Simulation summary

LaPd2Si2 [I4/mmm, tetragonal] (r2SCAN structure) was studied in r²SCAN + Boltzmann transport with a constant relaxation time (remark: this method missed its lab check on Hall coefficients for a constant mean free path), where its low-field ordinary Hall constant at 295 K for a field applied along the a direction (positive if hole-like) equals 1.46 ×10⁻¹⁰ m³/C, its ordinary weak-field Hall coefficient at 295 K with the field along the c axis (negative for electron-like carriers) equals -2.28 ×10⁻¹⁰ m³/C and its orientation-averaged normal Hall coefficient at 295 K (low field, negative for n-type conduction) equals 0.213 ×10⁻¹⁰ m³/C.

L21 LuCu2In (r2SCAN structure) was studied in LAK + Boltzmann transport with a constant relaxation time (remark: the same calculation in r2SCAN missed its lab check on Hall coefficients for a constant mean free path; the mean Hall coefficient's sign depends on the scattering that is assumed), where its low-field Hall coefficient R0 at T = 295 K equals -0.038 ×10⁻¹⁰ m³/C.

Within LAK + Boltzmann transport with a constant mean free path, AuPb3 [I-42m, tetragonal] (r2SCAN structure) (remark: the same calculation in r2SCAN missed its lab check; a component's sign depends on the scattering that is assumed) is found to have a low-field ordinary Hall constant at 295 K for a field applied along the a direction (positive if hole-like) of 0.969 ×10⁻¹⁰ m³/C, an ordinary weak-field Hall coefficient at 295 K with the field along the c axis (negative for electron-like carriers) of -0.749 ×10⁻¹⁰ m³/C and an orientation-averaged normal Hall coefficient at 295 K (low field, negative for n-type conduction) of 0.396 ×10⁻¹⁰ m³/C.

YPtAs [P63/mmc, hexagonal] (r2SCAN structure) was studied in PBEsol + Boltzmann transport with a constant relaxation time (remark: the same calculation in r2SCAN missed its lab check on Hall coefficients for a constant mean free path; so anisotropic that a polycrystal's value can lie far from the mean), where its low-field ordinary Hall constant at 295 K for a field applied along the a direction (positive if hole-like) equals -3.40 ×10⁻¹⁰ m³/C, its ordinary weak-field Hall coefficient at 295 K with the field along the c axis (negative for electron-like carriers) equals 23.0 ×10⁻¹⁰ m³/C and its orientation-averaged normal Hall coefficient at 295 K (low field, negative for n-type conduction) equals 5.39 ×10⁻¹⁰ m³/C.

LaZn2 [Imma, orthorhombic] (r2SCAN structure, axes a < c < b) was studied in LAK + Boltzmann transport with a constant mean free path (remark: the same calculation in r2SCAN missed its lab check), where its low-field ordinary Hall constant at 295 K for a field applied along the a direction (positive if hole-like) equals 0.080 ×10⁻¹⁰ m³/C, its low-field Hall coefficient R0 for H ∥ b at T = 295 K equals -1.71 ×10⁻¹⁰ m³/C, its ordinary weak-field Hall coefficient at 295 K with the field along the c axis (negative for electron-like carriers) equals 4.23 ×10⁻¹⁰ m³/C and its orientation-averaged normal Hall coefficient at 295 K (low field, negative for n-type conduction) equals 0.865 ×10⁻¹⁰ m³/C.

Re7B3 [P63mc, hexagonal] (r2SCAN structure) was studied in PBEsol + Boltzmann transport with a constant mean free path (remark: the same calculation in r2SCAN missed its lab check; a component's sign depends on the scattering that is assumed), where its low-field ordinary Hall constant at 295 K for a field applied along the a direction (positive if hole-like) equals 0.473 ×10⁻¹⁰ m³/C, its ordinary weak-field Hall coefficient at 295 K with the field along the c axis (negative for electron-like carriers) equals -2.09 ×10⁻¹⁰ m³/C and its orientation-averaged normal Hall coefficient at 295 K (low field, negative for n-type conduction) equals -0.382 ×10⁻¹⁰ m³/C.

La3Os [Pnma, orthorhombic] (r2SCAN structure, axes c < a < b) was studied in r²SCAN + SOC + Boltzmann transport with a constant relaxation time (remark: the same calculation in r2SCAN missed its lab check on Hall coefficients for a constant mean free path), where its low-field ordinary Hall constant at 295 K for a field applied along the a direction (positive if hole-like) equals -6.49 ×10⁻¹⁰ m³/C, its low-field Hall coefficient R0 for H ∥ b at T = 295 K equals 1.34 ×10⁻¹⁰ m³/C, its ordinary weak-field Hall coefficient at 295 K with the field along the c axis (negative for electron-like carriers) equals -38.6 ×10⁻¹⁰ m³/C and its orientation-averaged normal Hall coefficient at 295 K (low field, negative for n-type conduction) equals -14.6 ×10⁻¹⁰ m³/C.

YNi4B [P6/mmm, hexagonal] (r2SCAN structure) was studied in HSE06 + Boltzmann transport with a constant relaxation time (remark: the same calculation in r2SCAN missed its lab check on Hall coefficients for a constant mean free path; a component's sign depends on the scattering that is assumed; so anisotropic that a polycrystal's value can lie far from the mean), where its low-field ordinary Hall constant at 295 K for a field applied along the a direction (positive if hole-like) equals 2.87 ×10⁻¹⁰ m³/C, its ordinary weak-field Hall coefficient at 295 K with the field along the c axis (negative for electron-like carriers) equals 3.85 ×10⁻¹⁰ m³/C and its orientation-averaged normal Hall coefficient at 295 K (low field, negative for n-type conduction) equals 3.20 ×10⁻¹⁰ m³/C.

Within PBEsol + Boltzmann transport with electron-phonon scattering, CsCl-type LuHg (remark: the same calculation in r2SCAN missed its lab check on Hall coefficients for a constant mean free path) is found to have a low-field Hall coefficient R0 at T = 295 K of 0.928 ×10⁻¹⁰ m³/C and a μ_Hall (T = 295 K, e-ph scattering only) of 4.0 cm²/(V s).

Sr3Al2Si2 [Immm] (r2SCAN structure, axes a < b < c) was studied in HSE06 + Boltzmann transport with a constant relaxation time (remark: the same calculation in r2SCAN missed its lab check on Hall coefficients for a constant mean free path; a component's sign depends on the scattering that is assumed; so anisotropic that a polycrystal's value can lie far from the mean), where its low-field ordinary Hall constant at 295 K for a field applied along the a direction (positive if hole-like) equals 6.88 ×10⁻¹⁰ m³/C, its low-field Hall coefficient R0 for H ∥ b at T = 295 K equals 0.758 ×10⁻¹⁰ m³/C, its ordinary weak-field Hall coefficient at 295 K with the field along the c axis (negative for electron-like carriers) equals 4.98 ×10⁻¹⁰ m³/C and its orientation-averaged normal Hall coefficient at 295 K (low field, negative for n-type conduction) equals 4.20 ×10⁻¹⁰ m³/C.

A15 Nb3Os [Pm-3n] (r2SCAN structure) was studied in r²SCAN + SOC + Boltzmann transport with a constant mean free path (remark: the same calculation in r2SCAN missed its lab check), where its low-field Hall coefficient R0 at T = 295 K equals 0.604 ×10⁻¹⁰ m³/C.

full-Heusler Ni2ZrIn (r2SCAN structure) was studied in r²SCAN + SOC + Boltzmann transport with a constant relaxation time (remark: the same calculation in r2SCAN missed its lab check on Hall coefficients for a constant mean free path; the mean Hall coefficient's sign depends on the scattering that is assumed), where its low-field Hall coefficient R0 at T = 295 K equals 0.099 ×10⁻¹⁰ m³/C.

titanium diantimonide [I4/mcm, tetragonal] (r2SCAN structure) was studied in LAK + Boltzmann transport with a constant mean free path (remark: the same calculation in r2SCAN missed its lab check), where its low-field ordinary Hall constant at 295 K for a field applied along the a direction (positive if hole-like) equals -70.7 ×10⁻¹⁰ m³/C, its ordinary weak-field Hall coefficient at 295 K with the field along the c axis (negative for electron-like carriers) equals 28.0 ×10⁻¹⁰ m³/C and its orientation-averaged normal Hall coefficient at 295 K (low field, negative for n-type conduction) equals -37.8 ×10⁻¹⁰ m³/C.

Within PBEsol + Boltzmann transport with electron-phonon scattering, Cu3Au-type Zr3In (remark: the same calculation in r2SCAN missed its lab check on Hall coefficients for a constant mean free path) is found to have a low-field Hall coefficient R0 at T = 295 K of 1.25 ×10⁻¹⁰ m³/C and a μ_Hall (T = 295 K, e-ph scattering only) of 4.4 cm²/(V s).

Li5Ni3N3 [P-62m, hexagonal] (r2SCAN structure) was studied in r²SCAN + Boltzmann transport with a constant relaxation time (remark: this method missed its lab check on Hall coefficients for a constant mean free path; a component's sign depends on the scattering that is assumed; so anisotropic that a polycrystal's value can lie far from the mean; numerically unsure, as it hardly conducts in one direction), where its low-field ordinary Hall constant at 295 K for a field applied along the a direction (positive if hole-like) equals -0.542 ×10⁻¹⁰ m³/C, its ordinary weak-field Hall coefficient at 295 K with the field along the c axis (negative for electron-like carriers) equals -18.8 ×10⁻¹⁰ m³/C and its orientation-averaged normal Hall coefficient at 295 K (low field, negative for n-type conduction) equals -6.63 ×10⁻¹⁰ m³/C.

KCu4As2 [R-3m] (r2SCAN structure) was studied in PBEsol + Boltzmann transport with a constant relaxation time (remark: the same calculation in r2SCAN missed its lab check on Hall coefficients for a constant mean free path; the mean Hall coefficient's sign depends on the scattering that is assumed; so anisotropic that a polycrystal's value can lie far from the mean; numerically unsure, as it hardly conducts in one direction), where its low-field ordinary Hall constant at 295 K for a field applied along the a direction (positive if hole-like) equals -0.970 ×10⁻¹⁰ m³/C, its ordinary weak-field Hall coefficient at 295 K with the field along the c axis (negative for electron-like carriers) equals 3.33 ×10⁻¹⁰ m³/C and its orientation-averaged normal Hall coefficient at 295 K (low field, negative for n-type conduction) equals 0.465 ×10⁻¹⁰ m³/C.

LiNi2Si [Fm-3m, cubic] (r2SCAN structure) was studied in LAK + Boltzmann transport with a constant relaxation time (remark: the same calculation in r2SCAN missed its lab check on Hall coefficients for a constant mean free path), where its low-field Hall coefficient R0 at T = 295 K equals 0.502 ×10⁻¹⁰ m³/C.

ZrMoSi [Pnma, orthorhombic] (r2SCAN structure, axes b < a < c) was studied in PBEsol + Boltzmann transport with a constant relaxation time (remark: the same calculation in r2SCAN missed its lab check on Hall coefficients for a constant mean free path; a component's sign depends on the scattering that is assumed), where its low-field ordinary Hall constant at 295 K for a field applied along the a direction (positive if hole-like) equals -1.10 ×10⁻¹⁰ m³/C, its low-field Hall coefficient R0 for H ∥ b at T = 295 K equals -6.25 ×10⁻¹⁰ m³/C, its ordinary weak-field Hall coefficient at 295 K with the field along the c axis (negative for electron-like carriers) equals -1.35 ×10⁻¹⁰ m³/C and its orientation-averaged normal Hall coefficient at 295 K (low field, negative for n-type conduction) equals -2.90 ×10⁻¹⁰ m³/C.

Within r²SCAN + Boltzmann transport with a constant relaxation time, LaRh2P2 [P4/nmm, tetragonal] (r2SCAN structure) (remark: this method missed its lab check on Hall coefficients for a constant mean free path; so anisotropic that a polycrystal's value can lie far from the mean) is found to have a low-field ordinary Hall constant at 295 K for a field applied along the a direction (positive if hole-like) of 5.33 ×10⁻¹⁰ m³/C, an ordinary weak-field Hall coefficient at 295 K with the field along the c axis (negative for electron-like carriers) of 3.42 ×10⁻¹⁰ m³/C and an orientation-averaged normal Hall coefficient at 295 K (low field, negative for n-type conduction) of 4.69 ×10⁻¹⁰ m³/C.

HfAg [P4/nmm, tetragonal] (r2SCAN structure) was studied in PBEsol + Boltzmann transport with a constant relaxation time (remark: the same calculation in r2SCAN missed its lab check on Hall coefficients for a constant mean free path; a component's sign depends on the scattering that is assumed), where its low-field ordinary Hall constant at 295 K for a field applied along the a direction (positive if hole-like) equals 0.453 ×10⁻¹⁰ m³/C, its ordinary weak-field Hall coefficient at 295 K with the field along the c axis (negative for electron-like carriers) equals 0.945 ×10⁻¹⁰ m³/C and its orientation-averaged normal Hall coefficient at 295 K (low field, negative for n-type conduction) equals 0.617 ×10⁻¹⁰ m³/C.

Within r²SCAN + Boltzmann transport with a constant relaxation time, SrAuSi3 [I4mm, tetragonal] (r2SCAN structure) (remark: this method missed its lab check on Hall coefficients for a constant mean free path; so anisotropic that a polycrystal's value can lie far from the mean) is found to have a low-field ordinary Hall constant at 295 K for a field applied along the a direction (positive if hole-like) of 5.74 ×10⁻¹⁰ m³/C, an ordinary weak-field Hall coefficient at 295 K with the field along the c axis (negative for electron-like carriers) of 5.99 ×10⁻¹⁰ m³/C and an orientation-averaged normal Hall coefficient at 295 K (low field, negative for n-type conduction) of 5.83 ×10⁻¹⁰ m³/C.

RbAu3Ga2 [Pnma] (r2SCAN structure, axes b < c < a) was studied in PBEsol + Boltzmann transport with a constant mean free path (remark: the same calculation in r2SCAN missed its lab check; so anisotropic that a polycrystal's value can lie far from the mean), where its low-field ordinary Hall constant at 295 K for a field applied along the a direction (positive if hole-like) equals -9.86 ×10⁻¹⁰ m³/C, its low-field Hall coefficient R0 for H ∥ b at T = 295 K equals 24.0 ×10⁻¹⁰ m³/C, its ordinary weak-field Hall coefficient at 295 K with the field along the c axis (negative for electron-like carriers) equals 1.40 ×10⁻¹⁰ m³/C and its orientation-averaged normal Hall coefficient at 295 K (low field, negative for n-type conduction) equals 5.18 ×10⁻¹⁰ m³/C.

Within r²SCAN + Boltzmann transport with a constant relaxation time, HfBe5 [P6/mmm, hexagonal] (r2SCAN structure) (remark: this method missed its lab check on Hall coefficients for a constant mean free path) is found to have a low-field ordinary Hall constant at 295 K for a field applied along the a direction (positive if hole-like) of 6.55 ×10⁻¹⁰ m³/C, an ordinary weak-field Hall coefficient at 295 K with the field along the c axis (negative for electron-like carriers) of 9.48 ×10⁻¹⁰ m³/C and an orientation-averaged normal Hall coefficient at 295 K (low field, negative for n-type conduction) of 7.53 ×10⁻¹⁰ m³/C.

LaNi [Cmcm, orthorhombic] (r2SCAN structure, axes a < c < b) was studied in r²SCAN + Boltzmann transport with a constant mean free path (remark: this method missed its lab check; so anisotropic that a polycrystal's value can lie far from the mean), where its low-field ordinary Hall constant at 295 K for a field applied along the a direction (positive if hole-like) equals -3.00 ×10⁻¹⁰ m³/C, its low-field Hall coefficient R0 for H ∥ b at T = 295 K equals 0.088 ×10⁻¹⁰ m³/C, its ordinary weak-field Hall coefficient at 295 K with the field along the c axis (negative for electron-like carriers) equals 0.017 ×10⁻¹⁰ m³/C and its orientation-averaged normal Hall coefficient at 295 K (low field, negative for n-type conduction) equals -0.967 ×10⁻¹⁰ m³/C.

Within HSE06 + Boltzmann transport with a constant relaxation time, hexagonal Pd2Ge (r2SCAN structure) (remark: the same calculation in r2SCAN missed its lab check on Hall coefficients for a constant mean free path; the mean Hall coefficient's sign depends on the scattering that is assumed) is found to have a low-field ordinary Hall constant at 295 K for a field applied along the a direction (positive if hole-like) of 2.36 ×10⁻¹⁰ m³/C, an ordinary weak-field Hall coefficient at 295 K with the field along the c axis (negative for electron-like carriers) of -6.03 ×10⁻¹⁰ m³/C and an orientation-averaged normal Hall coefficient at 295 K (low field, negative for n-type conduction) of -0.436 ×10⁻¹⁰ m³/C.

Ru2NbAl [Fm-3m] (r2SCAN structure) was studied in LAK + Boltzmann transport with a constant relaxation time (remark: the same calculation in r2SCAN missed its lab check on Hall coefficients for a constant mean free path; its Fermi surface is small, so slight doping could change this greatly; it has a gap, or nearly one, in some functional, so may be no metal), where its low-field Hall coefficient R0 at T = 295 K equals -337 ×10⁻¹⁰ m³/C.

Within HSE06 + Boltzmann transport with a constant relaxation time, HgTl [Pm-3m, cubic] (r2SCAN structure) (remark: the same calculation in r2SCAN missed its lab check on Hall coefficients for a constant mean free path) is found to have a low-field Hall coefficient R0 at T = 295 K of -2.24 ×10⁻¹⁰ m³/C.

Ta2PdSe6 [C2/m, monoclinic] (r2SCAN structure, axes b < c < a) was studied in HSE06 + Boltzmann transport with a constant relaxation time (remark: the same calculation in r2SCAN missed its lab check on Hall coefficients for a constant mean free path; without dispersion, so weakly bound layers or chains may lie too far apart; the mean Hall coefficient's sign depends on the scattering that is assumed; so anisotropic that a polycrystal's value can lie far from the mean; numerically unsure, as it hardly conducts in one direction), where its orientation-averaged normal Hall coefficient at 295 K (low field, negative for n-type conduction) equals -16.5 ×10⁻¹⁰ m³/C.

Sr2Bi3 [Pnna] (r2SCAN structure, axes c < b < a) was studied in r²SCAN + Boltzmann transport with a constant mean free path (remark: this method missed its lab check; without dispersion, so weakly bound layers or chains may lie too far apart; so anisotropic that a polycrystal's value can lie far from the mean), where its low-field ordinary Hall constant at 295 K for a field applied along the a direction (positive if hole-like) equals 1.65 ×10⁻¹⁰ m³/C, its low-field Hall coefficient R0 for H ∥ b at T = 295 K equals -11.6 ×10⁻¹⁰ m³/C, its ordinary weak-field Hall coefficient at 295 K with the field along the c axis (negative for electron-like carriers) equals -9.97 ×10⁻¹⁰ m³/C and its orientation-averaged normal Hall coefficient at 295 K (low field, negative for n-type conduction) equals -6.64 ×10⁻¹⁰ m³/C.

Within r²SCAN + Boltzmann transport with a constant relaxation time, IrIn3 [P42/mnm, tetragonal] (r2SCAN structure) (remark: this method missed its lab check on Hall coefficients for a constant mean free path; the mean Hall coefficient's sign depends on the scattering that is assumed) is found to have a low-field ordinary Hall constant at 295 K for a field applied along the a direction (positive if hole-like) of -1.03 ×10⁻¹⁰ m³/C, an ordinary weak-field Hall coefficient at 295 K with the field along the c axis (negative for electron-like carriers) of -23.1 ×10⁻¹⁰ m³/C and an orientation-averaged normal Hall coefficient at 295 K (low field, negative for n-type conduction) of -8.39 ×10⁻¹⁰ m³/C.

SrPdTl2 [Cmcm, orthorhombic] (r2SCAN structure, axes a < c < b) was studied in r²SCAN + SOC + Boltzmann transport with a constant mean free path (remark: the same calculation in r2SCAN missed its lab check; a component's sign depends on the scattering that is assumed), where its low-field ordinary Hall constant at 295 K for a field applied along the a direction (positive if hole-like) equals -5.52 ×10⁻¹⁰ m³/C, its low-field Hall coefficient R0 for H ∥ b at T = 295 K equals 1.45 ×10⁻¹⁰ m³/C, its ordinary weak-field Hall coefficient at 295 K with the field along the c axis (negative for electron-like carriers) equals -1.92 ×10⁻¹⁰ m³/C and its orientation-averaged normal Hall coefficient at 295 K (low field, negative for n-type conduction) equals -2.00 ×10⁻¹⁰ m³/C.

Within r²SCAN + Boltzmann transport with electron-phonon scattering, Nb [Im-3m] (remark: this method missed its lab check on Hall coefficients for a constant mean free path; the phonons aren't converged) is found to have a low-field Hall coefficient R0 at T = 295 K of 0.823 ×10⁻¹⁰ m³/C and a μ_Hall (T = 295 K, e-ph scattering only) of 4.2 cm²/(V s).